formula	symmetry	functional	result
Cs2ZrI4Cl2	No. 12	r2SCAN+rVV10	principal EFG component Vzz at the Cl site 5.10 ×10²¹ V/m²; EFG asymmetry parameter η at the Cl site 0.43; absolute value of eQV_zz/h at the chlorine nucleus 10.1 MHz; highest zero-field quadrupole resonance frequency of the Cl nuclei 5.19 MHz
Sc6RuRh5	Cmmm	r2SCAN	principal EFG component Vzz at the Ru site -0.87 ×10²¹ V/m²; EFG asymmetry parameter η at the Ru site 0.56; absolute value of eQV_zz/h at the ruthenium nucleus 9.73 MHz; highest zero-field quadrupole resonance frequency of the Ru nuclei 2.77 MHz
SrMnSbO6	P312	r2SCAN+U	principal EFG component Vzz at the Sr site -5.44 ×10²¹ V/m²; EFG asymmetry parameter η at the Sr site 0.00; absolute value of eQV_zz/h at the strontium nucleus 40.1 MHz; highest zero-field quadrupole resonance frequency of the Sr nuclei 6.69 MHz; principal EFG component Vzz at the Mn site -1.63 ×10²¹ V/m²; EFG asymmetry parameter η at the Mn site 0.00
(NH4)2CrF5·6H2O	No. 165	r2SCAN+U+rVV10	principal EFG component Vzz at the N site 0.111 ×10²¹ V/m²; EFG asymmetry parameter η at the N site 0.01; absolute value of eQV_zz/h at the nitrogen nucleus 0.055 MHz; highest zero-field quadrupole resonance frequency of the N nuclei 0.041 MHz; principal EFG component Vzz at the Cr site 0.58 ×10²¹ V/m²; EFG asymmetry parameter η at the Cr site 0.00